Crystal & Space group & Theory & Result \\
\hline
NaLiAgSb & F-43m & PET-MAD-S 1.6 (machine-learned potential) & shear modulus (VRH average) 22.88 GPa; Young's modulus (Voigt–Reuss–Hill average) 57.60 GPa; single-crystal elastic constant C11 55.29 GPa; single-crystal elastic constant C12 32.01 GPa; single-crystal elastic constant C44 35.88 GPa; VRH Poisson's ratio 0.259 \\
K4Cu3Ag & Pmm2 & PBEsol & heat of formation 0.4 eV per atom \\
trigonal NiCuSb2 & P-3m1 & PET-OMat-S (machine-learned potential) & heat of formation -0.1 eV per atom \\
rhombohedral Cs3Rb2AuSb2 & R-3m & r2SCAN+D3(BJ)-ATM & hole effective mass mh* harmonically averaged over directions 1.009 m_0 \\